compound, case, theory, remark, ⁷Li Fermi contact coupling A_iso [MHz], lithium-7 axial hyperfine parameter (A∥ − a_iso)/2 [MHz], C_Q(⁷Li) [MHz], net spin within the atom's Voronoi cell [electrons]
beta-Ga2O3, "Li incorporated on the Ga sublattice next to F incorporated on the O sublattice (Li_Ga–F_O), charge +2, spin 3/2, on the Ga site with 4 O at a mean 1.84 Å and the O site with 4 Ga at a mean 2.01 Å, about Cs symmetry, nucleus: Li with 1 F at 1.79 Å and 3 O at 1.88 to 1.89 Å, part of the defect, 1.88 Å from the atom with the most spin", PBEsol on HSE06 geometries, the ground state is unsure, -2.82, -0.67, -0.08, -0.005